First-principles data

Task: estimate the LDA result for a (110) slab of cubic sodium sulfide (#225) (15.8 Å slab).
Answer: computed direct gap E$_g$,dir 2.326 eV

Task: estimate the PBE result for Sb$_{\mathrm{Si}}$ in tetragonal LaMn$_2$Si$_2$ (#139) (10% Sb-doped, under -1.5% (001) epitaxial strain).
Answer: density of states within about 0.4 eV of the Fermi energy 0.585 states/eV per atom, near-E$_F$ spin polarization -13.57 %, cell spin magnetic moment 18.54 Bohr magnetons and largest single-site spin moment (m$_{max}$) 2.188 Bohr magnetons

Q: What does PBE give for a (001)-oriented film of chromium dioxide (~7 Å thick)?
A: The ionisation energy is 6.3 eV.

Task: estimate the HSE06@PBE result for HfZrO4 (Pc).
Answer: computed band gap 6.0 eV

Task: estimate the PBEsol+D3 result for a (010) slab of monoclinic BaNCSCl (#11) (9.3 Å slab).
Answer: electron affinity χ 1.7 eV

Task: estimate the revPBE+D3(BJ) result for a (10$\bar{1}$1) slab of rhombohedral GaAlO$_3$ (#148) (16.1 Å slab).
Answer: electron affinity χ 4.0 eV

Task: estimate the PBE result for trigonal CoCuAl (#156).
Answer: compression modulus 135 GPa

Q: What does PBEsol give for a (110) slab of orthorhombic TiSnSe$_4$ (#74) (5.2 Å slab)?
A: The surface energy is 0.3 J/m2.

Q: What does PBE give for neutral H$_{\mathrm{i}}$ in α-cristobalite silica (24-atom host supercell, Si-rich regime)?
A: The E$_{form}$ is 2.5 eV.

Q: What does PBEsol give for a (110) slab of B2 FeCo (#221) (11.9 Å slab)?
A: The density of states within about 0.2 eV of the Fermi energy is 0.682 states/eV per atom, the near-E$_F$ spin polarization is -53.57 % and the largest single-site spin moment (m$_{max}$) is 2.827 Bohr magnetons.

Task: estimate the LDA result for the (11-20) surface of Ni₂AuAlSb₂ (R3m) (film 4.2 angstroms in thickness) (remark: doubtful).
Answer: density of states within about 0.2 eV of the Fermi energy 0.724 states/eV per atom

Task: estimate the PBE result for a (010) slab of monoclinic Ti$_5$Nb (#8) (8.5 Å slab).
Answer: vacuum work function 3.4 eV